Computed values

Within rev-vdW-DF2, Ni(iPr-dad)2 adsorbed on Al/Ni-terminated NiAl(110) precovered with 21.9 Ni per nm² (1.64 nm² cell, iPr-dad: 1,4-diisopropyl-1,4-diazabutadiene) is found to have a r(C–H) within the adsorbate of 1.15 angstrom.

The (Sc_Al + Ti_Al) complex in wurtzite AlN (P63mc, no. 186) (charge -1, spin 1, about Cs symmetry) was studied in HSE06, where its integrated spin density summed over all Al sites equals 0.14 electrons, its integrated spin density summed over all N sites equals 0.23 electrons, its integrated spin density summed over all Sc sites equals 0.20 electrons and its integrated spin density summed over all Ti sites equals 1.43 electrons.

layered hexagonal GaN alloyed with Be and Sn (8.33% and 8.33% of the cation sublattice, respectively), flat layers imposed (stress-free, one quasi-random Ga40Be4Sn4N48 cell) was studied in PBEsol (remark: not checked against measurements), where its ΔE relative to wurtzite equals 409.6 meV per formula unit.

The etch step Cl(g) → Cl (on the site's own Si and its neighbour Si), with the surface's Si-Si (the named bond) parted (the first reaction of Cl• near the Si-Si dimer bond of (*Si)2(*SiCl)SiCl; doped with As; As in place of a subsurface Si, two bonds from the site) on (2×1)-reconstructed Si(100) surface with each dimer atom capped by a single Cl (1.18 nm² cell) was studied in r²SCAN+rVV10 (remark: a state is metallic, and so sensitive to the k-mesh; for very heavy doping, and the dopant's effect is uncertain by about 0.1 eV; without the halogen atom's spin-orbit coupling), where its vibrational zero-point correction to the product energy with respect to the infinitely separated reactants equals 0.02 eV.

Within HSE06 + one-dimensional multiphonon theory, the (F_O + V_Ga) complex in monoclinic Ga2O3 (on the Ga site with 4 O neighbours at a mean 1.84 Å and the O site with 3 Ga neighbours at a mean 1.91 Å, net spin 2 μB at charge 0 and 1 μB at charge -1) (remark: the carrier changes its orbital on the way; the host also self-traps holes; from an extrapolated curve; near or past the s-wave limit, so it only shows fast capture; such values missed their lab check badly, and real capture can be far faster) is found to have a σp(T = 300 K) for direct multiphonon capture of a hole at a defect of charge -1 of 9.3e-14 cm², a σp(T = 150 K) for direct multiphonon capture of a hole at a defect of charge -1 of 2e-13 cm², a σp(T = 450 K) for direct multiphonon capture of a hole at a defect of charge -1 of 5.6e-14 cm², a direct multiphonon rate coefficient for hole capture at T = 300 K into the defect with initial charge q = -1 of 5.6e-07 cm³/s and a thermal activation energy of σp near 300 K, hole capture by the defect in charge state -1 of -0.03 eV.

Sb_Ti in Ti3SiC2 (P63/mmc, no. 194) (the lowest of the inequivalent sites) was studied in RPBE on r²SCAN geometries (remark: not checked against measurements), where its Sb impurity formation energy, referenced to bulk Sb and bulk Ti equals 5.45 eV.

Within rev-vdW-DF2//r²SCAN+rVV10, the reaction MeOH → OMe* + H* (dissociative adsorption) on W(110), with half a layer of O in threefold hollows (2×1) (1.13 nm² cell) (remark: not checked against measurements) is found to have an E_ads before reaction (negative = bound) of -0.81 eV, a reaction energy from separated reactants to product of -0.65 eV and an energy change from the separated reactants to the product, at the best site located of -1.96 eV.

Within PBEsol, a Nb adatom on Ta(110) (remark: the same calculation in r2SCAN+rVV10 missed its lab check on metal adatoms; functionals disagree on its spin) is found to have an energy change on adsorbing an isolated atom on the surface (negative if bound) of -6.549 eV.